First-principles data

| Compound | System | Functional | ⁶⁹Ga nuclear quadrupole coupling eQV_zz/h [MHz] | net unpaired spin inside the atomic Voronoi polyhedron [electrons] |
|---|---|---|---|---|
| wurtzite gallium nitride | Fe_Ga-Ca_Ga pair, charge 0, spin 2, about Cs symmetry, nucleus: Ga with 4 N at 1.94 to 1.96 Å, 3.21 Å from the atom with the most spin, mean of 2 alike | DD-PBE0 on HSE06 geometries | 7.87 | 0.013 |